DFT results

At the r2SCAN level, monoclinic Cu2HgO4 (space group C2/m) shows an E_f of -0.42 eV per atom.
According to r2SCAN+rVV10, tetragonal Nb5Se4 (space group I4/m) has an E_f of -0.82 eV per atom.
At the r2SCAN level, rhombohedral Sc3MgCu4 (space group R-3m) shows an E_f of -0.23 eV per atom.
At the r2SCAN+U level, ZrWO4 (space group P2/c) shows an E_f of -2.84 eV per atom.